compound, symmetry, theory, energy gap at the r²SCANh level [eV], difference between the direct and fundamental band gaps (r2SCANh) [eV]
Rb3NaRu2O8, P-3m1, r2SCANh, 2.31, 0.02